Task: estimate the r2SCAN+rVV10 result for Cs2ZnSnTe4 (Cc).
Answer: shear modulus of elasticity 7 GPa and Young modulus 18 GPa

Q: What does DFT-r2SCAN give for Lu$_2$Zr$_4$O$_{11}$ (Cm, monoclinic)?
A: The shear modulus of elasticity is 93 GPa and the Young modulus is 243 GPa.

Task: estimate the r2SCAN+rVV10 result for Tl$_2$PdAs$_4$Se$_6$S$_2$ (P-1, triclinic).
Answer: shear modulus of elasticity 11 GPa

Task: estimate the r2SCAN+U result for PbHfV$_2$O$_8$ (P2$_1$/c, monoclinic).
Answer: shear modulus of elasticity 42.7 GPa and Young modulus 114 GPa

Q: What does r2SCAN+rVV10 give for PdIn (P63/mmc)?
A: The shear modulus of elasticity is 16 GPa and the Young modulus is 47 GPa.

Q: What does DFT-r2SCAN give for Si$_2$O$_3$ (R-3c, rhombohedral)?
A: The shear modulus of elasticity is 29 GPa and the Young modulus is 70 GPa.

Task: estimate the DFT-r2SCAN result for Li$_2$MgHgP$_2$ (I-42d, tetragonal).
Answer: shear modulus of elasticity 41 GPa and Young modulus 99 GPa

Task: estimate the DFT-r2SCAN result for InTe-II.
Answer: shear modulus of elasticity 14 GPa and Young modulus 39 GPa

Task: estimate the r2SCAN+rVV10 result for Ba$_3$LaZr$_2$Ti$_2$N$_8$ (Cm, monoclinic).
Answer: shear modulus of elasticity 48 GPa and Young modulus 129 GPa

Q: What does DFT-r2SCAN give for Be6SiO8 (Pnma)?
A: The shear modulus of elasticity is 130 GPa and the Young modulus is 316 GPa.

Q: What does DFT-PBEsol give for Y$_2$MnO$_5$ (C2/m, monoclinic)?
A: The shear modulus of elasticity is 63 GPa and the Young modulus is 166 GPa.

Q: What does DFT-r2SCAN give for PdCdAs (I4/mmm, tetragonal)?
A: The shear modulus of elasticity is 26 GPa and the Young modulus is 72 GPa.

Task: estimate the DFT-r2SCAN result for FeB-type HfB (Pnma, orthorhombic).
Answer: shear modulus of elasticity 175 GPa and Young modulus 407 GPa

Q: What does r2SCAN+rVV10 give for ZnIn$_6$SiAs$_2$Se$_9$ (P3m1, trigonal)?
A: The shear modulus of elasticity is 15 GPa and the Young modulus is 39 GPa.

Q: What does DFT-r2SCAN give for MnF$_2$ (Fm-3m, cubic)?
A: The shear modulus of elasticity is 36 GPa and the Young modulus is 99 GPa.
Measurements on MnF2 (rutile, P42/mnm) find a shear modulus of 31.65 GPa (300 K, Hill average of single-crystal constants, pulse ultrasonic).

Q: What does DFT-PBEsol give for Rh$_4$Zn$_3$Al (Im-3m, cubic)?
A: The shear modulus of elasticity is 96 GPa and the Young modulus is 249 GPa.